crystal & case & theory & remark & mean energy of the Se p level in the conduction band above the valence band edge [eV] & bottom of the Se p level in the conduction band (above the valence band edge) [eV] & upper bound of the Se p resonance in the conduction band above the VBM [eV] & Se p level filling (conduction band) [%] & share on Se of the Se p level in the conduction band [%] \\
\hline
Se-substituted SnO2 (P42/mnm, Sn-site dopant fraction x = 4.17%, N_Se = 1.1×10²¹ cm⁻³) & periodic array of neutral dopants, at the undoped r2SCAN lattice, no spin-orbit coupling & TASK on r²SCAN geometries & not checked against measurements & 5.20 & 4.79 & 5.84 & 0.0 & 37 \\